| crystal | space group | functional | remark | heat of formation [eV per atom] | observed |
|---|---|---|---|---|---|
| NbTi3Si4 | Pm | r2SCAN+rVV10 | doubtful: it includes the strain energy of another functional's geometry | -0.77 | - |
| Ca4Bi2PN | Amm2 | DFT (r2SCAN) | - | -0.89 | - |
| AuCuSnBi | Pmm2 | r2SCAN+D3(BJ) | doubtful: it includes the strain energy of another functional's geometry | 0.04 | - |
| Mg3CdN2I2 | Cmm2 | PBE+D3 | - | -0.69 | - |
| MnFe2 | C2/m | PET-OMat-S (machine-learned potential) | - | 0.04 | - |
| NbTa2 | P-3m1 | DFT (PBEsol) | - | 0.29 | - |
| LaAlO3 | P3m1 | DFT (PBE) | - | -2.77 | La2Al2O6 (R-3c): formation enthalpy = -3588 kJ/mol (298 K) |
| GeBi2Te4 | R3m | DFT (r2SCAN) | doubtful: it includes the strain energy of another functional's geometry | -0.17 | GeBi2Te4 (R-3m): formation enthalpy = -149.8 kJ/mol, or -0.2218 eV/atom (298 K, EMF) |